{"formula": "monoclinic HfO2", "sg": "P2_1/c, #14", "case": "nearest-neighbor In(Hf)–Zr(Hf) pair, charge state +1, total spin 1, approximate point group C1", "xc": "PBEsol on HSE06 geometries", "net spin magnetization summed over all Hf sites [electrons]": -0.05, "net spin magnetization summed over all In sites [electrons]": 0.00, "net spin magnetization summed over all O sites [electrons]": 2.07, "net spin magnetization summed over all Zr sites [electrons]": -0.01}